DFT results

| Compound | Space group | System | Method | Remark | Net spin on all the Na atoms [electrons] | Net spin on all the O atoms [electrons] | Net spin on all the Sc atoms [electrons] | Net spin on all the Sr atoms [electrons] | Net spin on all the Ti atoms [electrons] |
|---|---|---|---|---|---|---|---|---|---|
| tetragonal SrTiO3 | I4/mcm | Na on Sr's site next to Sc on Ti's site, charge -1, spin 1/2, about C1 symmetry | HSE | this charge is never the stable one; some of the distortion may be the host's own | 0.00 | 1.08 | 0.00 | -0.01 | -0.07 |